Compound, Symmetry, System, Method, Remark, Surface energy [J/m²]
Sr23HgZr4O32, Amm2, (211) surface plane, DFT (r2SCAN), -, 0.98
CuZn14InS16, I-42m, (101) surface plane, DFT (r2SCAN), may be polar, 0.59